orthorhombic ordered Sn0.5Si0.5O2 [Cmmm], +1.5% biaxial strain in the (001) plane, other dimensions held by PBEsol+D3(BJ) => strain-induced change in total energy 7.037 meV atom⁻¹, average in-plane stress (tensile positive) 7.180 GPa
trigonal BiSbTe2 [P3m1], -1.2% uniaxial strain along [1-100] by MACE-MPA-0+D3(BJ) (machine-learned potential) => strain-induced change in total energy 0.521 meV atom⁻¹, axial stress under uniaxial loading (tensile positive) -0.417 GPa
rock-salt indium monoantimonide [Fm-3m], -0.5% uniaxial strain along [111] by r²SCAN => strain-induced change in total energy 0.004 meV atom⁻¹, axial stress under uniaxial loading (tensile positive) -0.051 GPa
TiCr3Al2C2 [P3m1], +3.38% shear strain between [1-100] and [11-20] by PET-OMAD-S (machine-learned potential) => strain-induced change in total energy 4.325 meV atom⁻¹, shear stress 3.668 GPa
monoclinic ordered Sc0.5In0.5N [C2/m], +0.8% biaxial strain in the (001) plane by GGA-PBE => strain-induced change in total energy 1.478 meV atom⁻¹, average in-plane stress (tensile positive) 2.534 GPa
hexagonal ordered W0.75Mo0.25Se2 [P-6m2], +1.5% uniaxial strain along [1-100], other dimensions held by rev-vdW-DF2 => strain-induced change in total energy 2.580 meV atom⁻¹, axial stress under uniaxial loading (tensile positive) 2.713 GPa
tetragonal CuInGeSe4 [I-4], -2% biaxial strain in the (001) plane by PBE+D3(BJ) => strain-induced change in total energy 2.411 meV atom⁻¹, average in-plane stress (tensile positive) -0.807 GPa
tetragonal ordered Ba0.5Sr0.5HfO3 [P4/mmm], -1.5% biaxial strain in the (001) plane by PET-OMat-S (machine-learned potential) => strain-induced change in total energy 7.764 meV atom⁻¹, average in-plane stress (tensile positive) -5.922 GPa